Calculations on HgSnTeO6 (P-31c) with r²SCAN yield a mercury 5d occupation number per atom of 9.9, an occupied Hg 5d band center relative to the valence band maximum of -4.30 eV, a tin 5s occupation number per atom of 0.6, an occupied Sn 5s band center relative to the valence band maximum of -6.51 eV, a tin 5p occupation number per atom of 0.9 and an occupied Sn 5p band center relative to the valence band maximum of -3.96 eV.
Calculations on Rh4Zn2InSn (P4/mmm) with r²SCAN yield a mean net atomic charge of Rh from Bader analysis of -0.63 e, a mean net atomic charge of Zn from Bader analysis of 0.49 e, a mean net atomic charge of In from Bader analysis of 0.72 e and a mean net atomic charge of Sn from Bader analysis of 0.80 e.